LAK on r²SCAN geometries run on amorphous multicomponent oxide with In, Ga and Zn cations in a mole ratio of 4:1:1, O atom (bonded to 4 In; to 3 In and 1 Zn without the defect; 2.50 Å from the defect) at interstitial H (charge -1; as H on metal; nearest metals Zn at 1.7 Å, In at 2.3 Å, In at 2.4 Å, In at 2.5 Å and In at 3.0 Å) (remark: such values missed their lab check; a learned potential made the glass; usually not the lowest form at this charge; includes a lasting rearrangement of the glass) finished: ¹⁷O NMR quadrupolar coupling parameter C_Q = -1.53 MHz
PBEsol + Boltzmann transport with electron-phonon scattering run on BaAg2 (space group P6/mmm) (remark: the same calculation in r2SCAN missed its lab check) finished: electron-phonon resistivity at 295 K along [100] = 12.4 uOhm cm, c-axis phonon-limited resistivity at 295 K = 21.6 uOhm cm, phonon-limited electrical resistivity at 295 K from the direction-averaged conductivity = 14.5 uOhm cm, EMFP at 295 K (ρλ product / phonon-limited resistivity) = 15.0 nm
scalar-relativistic r²SCAN run on single gas-phase pair of neutral Hf and Au atoms, most stable electronic state found within the spin-unrestricted approach finished: N↑ − N↓ at 1.8 Å separation = 1, N↑ − N↓ at 2 Å separation = 1
ωB97M-V//ωB97X-D3(BJ) run on process AsO2H(g) + e⁻ → As(O)H⁺(g, rearranged) + O(g) + 2e⁻ (remark: not checked against measurements; unsure, as CCSD(T) disagrees) finished: 0 K thermochemical threshold energy = 11.49 eV
DFT-HSE06 run on interstitial H near the interface of monoclinic HfO2(001) on amorphous SiO2, 3.4 Å into the amorphous SiO2 from interface 2, bonded to 1 O at charge +1, bonded to 1 Si at charge -1 (remark: one site in one model) finished: integrated spin density in charge state -1 = 0.00 Bohr magnetons, d_min of the H atom (bond to Si, q = -1) = 1.46 angstrom, IAO charge on the hydrogen atom (q = -1) = -0.17 e
HSE06-D3//r²SCAN+rVV10 run on WO2Cl2 on hydroxylated α-Al2O3(0001) with 15.3 bridging OH per nm², molecular adsorbate, areal density 0.73 nm⁻² (remark: not checked against measurements; a bond of the surface opens) finished: ΔE_ads (negative means binding) = -1.41 eV
PBE0-D3(BJ)/SMD//B3LYP-D4 run on aqueous reaction H3PO4 + Ga(OH)2(OGaF2(H2O))(H2O) → P(O)(OH)2(OGaF2(H2O)) + Ga(OH)3(H2O), non-ionized species at 1 mol·L⁻¹ in pure water, solvent not modeled explicitly (remark: checked against only a few measurements) finished: ΔrG(25 °C) = 10.7 kJ mol⁻¹
rev-vdW-DF2 run on one magnesium atom incorporated on the niobium sublattice of NbSi2 at 3.3 Å below the silicon-terminated (10-12) face finished: vertical position of Mg above the clean surface's outermost atoms = -3.27 angstrom, off-centre displacement of the magnesium atom = 0.02 angstrom, closest magnesium–silicon contact distance = 2.63 angstrom, closest magnesium–niobium contact distance = 3.20 angstrom, Bader charge of the magnesium atom = 1.53 e, maximal displacement magnitude among host atoms = 0.14 angstrom
HSE06 on r²SCAN geometries run on amorphous multicomponent oxide with In, Ga and Zn cations in a mole ratio of 1:4:1, O atom (bonded to 1 In and 2 Ga; 3.48 Å from the defect) at an O vacancy holding one H (charge +1; as H on metal; the missing O was bonded to 1 In and 2 Ga; nearest metals Ga at 1.9 Å, In at 2.5 Å, Ga at 2.9 Å, Ga at 2.9 Å and Ga at 3.3 Å) (remark: such values missed their lab check; a learned potential made the glass) finished: ¹⁷O NMR quadrupolar coupling parameter C_Q = 3.92 MHz
HSE06 on r²SCAN geometries run on amorphous InGaZnO4 of low density (5.53 g/cm³), In atom (bonded to 6 O; 2.81 Å from the defect) at an O vacancy holding two H (charge +2; as one H on metal and a hydroxyl; the missing O was bonded to 2 In and 2 Zn; nearest metals In at 1.9 Å, In at 2.1 Å, Zn at 2.4 Å, Zn at 3.1 Å and Ga at 3.6 Å) (remark: such values missed their lab check, which had only other elements; a learned potential made the glass) finished: nuclear quadrupole interaction constant C_Q(¹¹⁵In) = 223 MHz
DFT-HSE06 run on polar orthorhombic Hf0.5Zr0.5O2 (space group 29) with cation-site Cd at 9.38% and compensating O vacancies on 4.69% of the O sublattice, zero stress, single Zr15Hf14Cd3O61 SQS, single domain, axis 1 ∥ long axis, axis 3 ∥ P (fluorite reference) (remark: not checked against measurements; the polar phase is strongly distorted; a more distorted form of the stress-free polar phase is lower) finished: piezoelectric stress coefficient e31 = 0.06 C m⁻², piezoelectric stress coefficient e32 = -0.86 C m⁻², piezoelectric stress coefficient e15 = 0.54 C m⁻², piezoelectric stress coefficient e24 = 1.05 C m⁻²
B2GP-PLYP-D3(BJ)//ωB97X-D3(BJ) run on removal of one chlorine atom from an isolated ZrCl3(NC4H8) molecule to leave ZrCl2(NC4H8), ligand: pyrrolidino (remark: not checked against measurements) finished: bond cleavage energy at 0 K = 5.08 eV
DFT-PBEsol run on adsorbed Mn cluster of size n = 5 on Cu(111), not reacted with the substrate (remark: the same calculation in r2SCAN+rVV10 missed its lab check) finished: energy of the heaped or upright form less the flat-lying form = 0.53 eV
r²SCAN+rVV10 run on a free-standing (101) film of 8 cation layers cut from polar orthorhombic (Pca21) Hf0.5Zr0.5O2, polar axis c, Hf and Zr in alternate planes, at -3% biaxial strain, bare, faces named by its polarization as cut (remark: not checked against measurements; the film left that phase as it relaxed, and what it became depends on the search) finished: ⟨M–O⟩ bond length of 2-coordinated O at the positive polar (P⁺) termination = 2.04 angstrom, average Bader charge of 2-fold coordinated O on the positive polar surface = -1.25 e, ⟨M–O⟩ bond length of 3-coordinated O at the positive polar (P⁺) termination = 2.14 angstrom, average Bader charge of 3-fold coordinated O on the positive polar surface = -1.30 e
scalar-relativistic PBE0 run on an isolated pair of neutral He and Mg atoms, lowest electronic state found, relative to the separate atoms (remark: not checked against measurements) finished: interatomic potential at 0.25 Å = 395.2 eV, interatomic potential at 0.3 Å = 272.8 eV, interatomic potential at 0.35 Å = 199.8 eV, interatomic potential at 0.4 Å = 153.6 eV, interatomic potential at 0.45 Å = 122.1 eV, interatomic potential at 0.5 Å = 98.21 eV
r²SCAN+rVV10 run on clean anatase TiO2(101), reaction Ti(OCH3)4* + 4 H* (on O) → Ti vacancy holding 4 H + Ti(OCH3)4(g) at a top Ti atom (originally bonded to 5 O), 1.55 nm² surface cell (remark: not checked against measurements; a state may be metastable) finished: energy change on desorption of the etch product = 2.76 eV